Computed values

VPd in Pmma, +0.75% uniaxial strain along [100] by DFT-PBEsol => maximum first-shell Pd–neighbour separation r_max 2.739 Å, mean ε_trans -0.220 %
PdKCsCl₄ in Pmmm, no. 47, +1.5% isotropic strain within the (001) plane by DFT-r2SCAN => maximum first-shell Pd–neighbour separation r_max 2.323 Å, out-of-plane strain normal to (001) -0.877 %
MnP-type palladium monosilicide in Pnma, no. 62, under uniaxial strain of -1.2% in the [001] direction by DFT-r2SCAN => maximum first-shell Pd–neighbour separation r_max 2.898 Å, mean ε_trans 0.505 %
PdGeS₄ in P2/m, no. 10, pressurized to 2 GPa by r2SCAN+rVV10 => maximum first-shell Pd–neighbour separation r_max 2.377 Å, dilatation ΔV/V -5.058 %
Cu₂Pd in C2/m, no. 12, pressurized to 8 GPa by DFT-r2SCAN => maximum first-shell Pd–neighbour separation r_max 2.723 Å, dilatation ΔV/V -4.139 %
AuPd₄ in Immm, no. 71 by DFT-r2SCAN => maximum first-shell Pd–neighbour separation r_max 2.879 Å